Sc4Ru2PdGa (No. 166), (11-20) surface, 11.4-Å-thick slab
functional: WC
calculated band gap: 0.0 eV

Cr (Pm-3n), Lu substituting for Cr (14-fold site), 6.25% Lu
functional: DFT-r2SCAN
density of states within about 0.4 eV of the Fermi level: 0.859 states/eV per atom

W2Cr, (101) film, about 12 Å thick ({310} on the underlying cubic axes)
functional: optB88-vdW
work function: 4.1 eV

Zn4P2Sb3As3 (P1)
functional: DFT-PBEsol
density of states within about 0.4 eV of the Fermi level: 0.161 states/eV per atom
energy of mixing from Zn2PSb3 and Zn2PAs3 in the Cmc21 structure: -4.411 meV/atom

Y8C3NS4 (R-3m), Te substituting for S (site 2 of 2), 1 in 8
functional: vdW-DF3-opt2
remark: doubtful: it includes the strain energy of another functional's geometry
substitution energy: 2.7 eV

CuGeAsS (No. 160), (11-20) surface, 5.7-Å-thick slab
functional: DFT (LDA)
remark: doubtful
work function: 5.2 eV

SbGaSe2Te, free-standing 2D crystal
functional: TASK
remark: doubtful
electron affinity: 4.5 eV

As3Se2 (No. 166), P on the As site (P_As) (3-fold site), 1 in every 21 substituted
functional: r2SCAN+D3(BJ)
density of states within about 0.4 eV of the Fermi level: 0.397 states/eV per atom

La3RhIn3Sn2 (No. 189), (10-10) surface, 13.3-Å-thick slab
functional: DFT-HSE06
density of states within about 0.2 eV of the Fermi level: 0.397 states/eV per atom

Mg4PdPtH8 (No. 65)
functional: DFT (LDA)
remark: doubtful: it includes the strain energy of another functional's geometry
energy of mixing from Mg2PdH4 and Mg2PtH4 in the I4/mmm structure: -0.608 meV/atom

Mg2CdHgZn2Te6 (No. 5)
functional: PET-OMat-S (machine-learned potential)
volume: 33 Å³/atom

Lu2Si2O7 (C2/m), Re substituting for Si, 1 in 6
functional: optB88-vdW
remark: doubtful: it includes the strain energy of another functional's geometry
substitution energy: 7.4 eV

WMn2Ga (No. 225), (110) surface, 8.3-Å-thick slab
functional: DFT-PBEsol
mean distance to the nearest neighbour: 2.481 Å
distance between the film's outermost nuclei: 6.680 Å
shortest distance between two atoms: 2.438 Å

Sc5RuPd4 (No. 123), (110) surface, 4.6-Å-thick slab
functional: DFT-r2SCAN
density of states within about 0.2 eV of the Fermi level: 0.655 states/eV per atom

PdNi, (11-20)-oriented film, approximately 8 Å thick, with Ru on the outermost Pd sites
functional: GAM
net moment: 0.9 μB/atom

Mg2Cd2Se3Te (No. 8)
functional: evGW0@r2SCAN
calculated widest gap near the Fermi level: 2.267 eV
calculated gap between filled and empty levels: 2.267 eV